Calculations on an H on metal at interstitial H (charge -1) in amorphous In-Ga-Zn-O (In:Ga:Zn = 2:3:1) with LAK on r2SCAN geometries (remark: such values missed their lab check, which had only other elements; a learned potential made the glass; some sites aren't minima in HSE06; some sites include a lasting rearrangement of the glass; most sites probably have a lower form) yield a site-averaged ²H quadrupolar coupling magnitude abs(C_Q) over 6 sites bonded to 2 In of 0.058 MHz and a mean absolute value of C_Q(H-2) over the 9 sites bonded to 1 In plus 1 Ga of 0.064 MHz.
With PBEsol, we obtain for diffusion of oxygen along the Σ3 (112)[1-10] symmetrical tilt grain boundary in body-centered cubic tantalum (remark: the same calculation in r2SCAN missed its lab check) a diffusion barrier of interstitial O along [1-10] of 1.48 eV and a diffusion barrier of interstitial O along [11-1] of 1.46 eV.
Calculations on the band of the antisymmetric N-H stretch of weakly hydrogen-bonded NH2 bonded to Si (3 modes per cell) at the reacting site before the step N-H* + Si(nPr)(OMe)3 → N-Si(nPr)(OMe)2* + MeOH on β-Si3N4(0001) covered with NH2 (6.0 nm⁻²) and NH (6.0 nm⁻²) (1.5 nm² cell) with PBEsol (remark: not checked against measurements) yield an integrated IR absorption intensity per cell, polarised along the surface normal of 23 km/mol.
With HSE06, we obtain for substitutional defect Pb_Ga in an unsupported GaSe sheet one monolayer thick (remark: a lower bound, as the guest's own compounds aren't counted; not checked against measurements) an E_form of the neutral defect, Ga-rich, Pb reference: fcc bulk of 1.97 eV and an E_form of the neutral defect, Se-rich, Pb reference: fcc bulk of 0.55 eV.
Calculations on an In atom (neighbours O at 2.04, 2.06, 2.17, 2.22 and 2.57 Å; nearest metal Ga at 3.23 Å; 4.25 Å from the defect) at an O vacancy holding one H (charge 0; as H on metal; the missing O was bonded to 1 In, 1 Ga and 1 Zn; nearest metals In at 1.9 Å, Ga at 1.9 Å, Zn at 2.3 Å, Ga at 3.5 Å and Ga at 3.7 Å) in amorphous In-Ga-Zn-O (In:Ga:Zn = 1:4:1) with HSE06 on r2SCAN geometries (remark: a learned potential made the glass; it may ionize in a larger cell; this form is never the stable one in HSE06) yield an integrated s spin density within the atom's PAW sphere of 0.029 electrons, a n_p↑ − n_p↓ within the atomic PAW sphere of 0.003 electrons and a l = 2 spin population in the atom's PAW augmentation sphere of 0.000 electrons.
With r2SCAN on HSE06 geometries, we obtain for a Zn substitutional on B in BN (space group F-43m) (charge +1, spin 1, about C3v symmetry, nucleus: N with 4 B at 1.56 to 1.57 Å, 2.39 Å from the atom with the most spin, mean of 6 alike) (remark: in a test radical the isotropic part was over 25% off the all-electron value) a ¹⁴N Fermi contact hyperfine constant of 2.41 MHz and a ¹⁴N dipolar HFCC A_dip (A∥ = A_iso + 2A_dip) of 1.45 MHz.
Calculations on Ia-3 In2O3 with 4.8×10²⁰ Lu atoms/cm³ occupying 1.56% of the In positions (periodic array of neutral dopants, site beside 6 O, at the undoped r2SCAN lattice, site symmetry 2, no spin-orbit coupling) with TASK on r2SCAN geometries (remark: the same calculation in HSE06 missed its lab check; another form is close in energy, and other methods may prefer it) yield a theoretical shift in bandgap energy from the undoped to the doped crystal (host-like band edges) of 0.048 eV.
Calculations on Si–C bond scission by water in the low-k SiOCH cluster model Si(CH3)(OH)2–CH3 under aqueous conditions (3 further explicit waters, in pure water, dissociative path) with ωB97M-V/SMD//B3LYP-D4 (remark: this method missed its lab check) yield an electronic energy of the pre-reaction complex with respect to the separated reactants of -36.4 kJ/mol, an electronic energy of the first transition state relative to the separated reactants (Si-C breaks and 3 H transfers) of 157.6 kJ/mol, an electronic energy of the intermediate relative to the separated reactants (with the bond broken and nothing in its place) of 76.9 kJ/mol and an electronic energy change from the isolated reactants to the product complex of -123.4 kJ/mol.
With r2SCAN on HSE06 geometries, we obtain for Ca on Al's site next to Ti on Al's site in wurtzite AlN (space group P63mc) (charge -1, spin 1/2, about Cs symmetry, nucleus: N with 3 Al at 1.86 to 1.87 Å and 1 Ti at 2.05 Å, 2.05 Å from the atom with the most spin) (remark: the sign means little, as η is near 1) a ¹⁴N quadrupole coupling constant e²qQ/h of 0.35 MHz.
Calculations on H interstitial in amorphous In-Mg-O (In:Mg = 5:1) (145-atom sample no. 4) with DD-PBE0 + transition-state theory with r2SCAN prefactors (remark: a learned potential made the glass; the activation energy is too high, to judge by measurements on In-Ga-Zn oxides) yield an Arrhenius activation energy of the defect diffusivity (q = +1, 100–400 °C) of 0.93 eV and a log D_0 (base 10, D_0 in cm²/s) from the Arrhenius relation D = D_0 exp(-E_a/kT), q = +1, 100 to 400 °C of -1.6.
Calculations on Al-substituted cubic ZnS (F-43m) ([Al] = 8.0×10²⁰ cm⁻³, 3.12% of Zn sites) (periodic array of neutral dopants, at the undoped r2SCAN lattice, no spin-orbit coupling) with TASK on r2SCAN geometries (remark: not checked against measurements) yield a dopant scattering strength for electrons 1.17 eV from the band edge at scattering vector 0.58 Å⁻¹, as rms matrix element times cell volume of 18 eV Å³.
Calculations on dissolved Ga in TiRu (space group Pm-3m) (rich limits set by the pure elements or spontaneous vacancies, ignoring other compounds) with r2SCAN (remark: this method missed its lab check; this route is in doubt) yield an equilibrium E_a for Ru-vacancy-assisted diffusion from the ground-state site, Ru-rich of 9.62 eV, an equilibrium E_a for Ti-vacancy-assisted diffusion from the ground-state site, Ru-rich of 4.98 eV, an equilibrium E_a for Ru-vacancy-assisted diffusion from the ground-state site, Ti-rich of 5.38 eV and an equilibrium E_a for Ti-vacancy-assisted diffusion from the ground-state site, Ti-rich of 7.53 eV.
With r2SCAN+rVV10//rev-vdW-DF2, we obtain for solid Nb2(OiPr)8(OMe)2 (molecular crystal, space group P-1, 1 formula unit per primitive cell, hypothetical packing copied from the Ta analogue) (remark: the same calculation in rev-vdW-DF2 missed its lab check on differences between like compounds; melting and decomposition are ignored; a very soft mode may overstate the entropy and pressure) a log10 of the 25 °C saturation vapor pressure in Pa of -5.4, a log10 of the 75 °C saturation vapor pressure in Pa of -1.7, a log10 of the 125 °C saturation vapor pressure in Pa of 1.0, a log10 of the 175 °C saturation vapor pressure in Pa of 3.1 and an equilibrium sublimation temperature at p = 1 Torr of 423 K.
With r2SCAN, we obtain for a Zn atom (bonded to 4 O at 1.90 to 2.17 Å) in amorphous In-Ga-Zn oxide (In:Ga:Zn = 1:2:1) (defect-free, quenched sample 7) (remark: such values missed their lab check; a learned potential made the glass) a C_Q (e²qQ/h) of ⁶⁷Zn of 27.9 MHz and an electric-field-gradient (EFG) asymmetry η of 0.22.
Calculations on a normal Si-O bond near the interface of a-SiO2 on beta-Ga2O3(-201) (1.7 Å into the amorphous SiO2 from interface 1, total charge 0, reaction: Si-O + HF → Si-F + H-O) with r2SCAN (remark: one path at one site in one model; the bonds that change differ from those named; an end point may not be fully relaxed; the top is that of the reactants' approach, before the bond breaks; the reactants have a lower arrangement; not checked against measurements) yield a forward energy barrier of 0.82 eV.
With r2SCAN-D4//ωB97X-D3(BJ), we obtain for the reactant complex (RC) of the oxidative addition CuCl(g) + HBr(g) → CuHBrCl(g) (singlet) (remark: not checked against measurements) a ΔH(298 K) relative to separated reactants of -103.1 kJ/mol.
With r2SCAN+rVV10, we obtain for the ligand transfer F* + SiFCl3 → Cl* + SiF2Cl2, which hands Cl to a top Li atom (originally bonded to 5 F) on LiF(100) (1.18 nm² cell) (remark: this method missed its lab check on barriers; a lower path may exist; the saddle may be that of another motion) an intrinsic barrier from the adsorbed state of 0.85 eV, an E_TS − E_separated reactants of 0.42 eV, a reverse barrier from the adsorbed products of 0.99 eV and an effective activation energy E_a,eff (largest uphill climb from any state to a later one, desorption included) of 0.85 eV.
Calculations on the surface reaction SiH3(a) → SiH2(a) + H(a) on the Si termination of HfSi(210) (unit cell axes b < c < a) with optB88-vdW//rev-vdW-DF2 (remark: the same calculation in rev-vdW-DF2 missed its lab check) yield a forward activation barrier from the adsorbed reactant of 0.26 eV.
With HSE06, we obtain for an O substitutional on F in alpha-AlF3 (space group R-3c) (remark: a charge may not be stable; the carriers may be the host's own; not checked against measurements) a q_max (stable charge states) of 2 e.
With r2SCAN+rVV10, we obtain for an N atom (in C6H18N3Ta; bonded to 2 C and Ta; N-C 1.46 Å, N-Ta 1.94 Å) of the adsorbed product of the step O-H* + O-Ta(NMe2)4* → (O)2Ta(NMe2)3* + HNMe2 (earlier: Ta(NMe2)5 binds at O-H and loses NMe2 as HNMe2) on OH-terminated amorphous InGaZnO4 (6.9 OH nm⁻²) (coverage 0.86 per nm²) (remark: one small patch, and a learned potential made the glass; the surface is metastable, as it has a lower form; the product may have lower forms) a height relative to the topmost heavy atom of the surface before adsorption of 1.4 angstrom.
Calculations on an ordered monolayer of the aminosilane C14H16F17NSi (O-H* + R-SiMe2(NMe2) → O-SiMe2R* + HNMe2, R = 1H,1H,2H,2H-perfluorodecyl) on hydroxylated α-Al2O3(1-102) with terminal and bridging OH densities of 4.1 and 4.1 nm⁻² respectively with r2SCAN+rVV10 on rev-vdW-DF2 geometries (remark: not checked against measurements; a small difference, which magnifies errors) yield a ΔE per added molecule (2.05 → 2.74 molecules/nm², ΔE < 0 favorable) of -1.4 eV.
With r2SCAN+rVV10, we obtain for the reaction GeH4(g) → GeH3* + H* (dissociative adsorption) at the two atoms of one dimer (bare As and bare As) on clean GaAs(001)-c(4×4)β surface (the dimer is the middle one of its block, 1.28 nm² cell) (remark: other bonds change too) a Ge-As internuclear distance across the new bond in the optimized product structure of 2.43 angstrom and a H-As internuclear distance across the new bond in the optimized product structure of 1.56 angstrom.
With r2SCAN+rVV10, we obtain for an In atom (in C2H6In; bonded to 2 C, and to O of the surface) of reacted InMe3 (split into C2H6In (on O) and C2H6 (with CH3 from the slab, with no bond to the surface)) on SiO2(101) (α-cristobalite, 4.9 OCH3 nm⁻²) (coverage 0.61 per nm²) (remark: other products may be lower) a d_min(In–C) of 2.15 angstrom, a longest In-C bond distance of 2.16 angstrom, a r(In_ads–O_surf) of 2.07 angstrom and a height relative to the topmost heavy atom of the surface before adsorption of 0.3 angstrom.
With TASK, we obtain for the oxygen vacancy with an added sulfur atom near the interface of monoclinic HfO2(001) deposited on amorphous SiO2 (0.2 Å into the monoclinic HfO2 from interface 1) (remark: one site in one model; the defect moves or rebonds away from this site; includes a wider rearrangement of the stack; the same calculation in HSE06 missed its lab check) a trap energy above the monoclinic HfO2 valence band, +2/0 transition of 1.70 eV.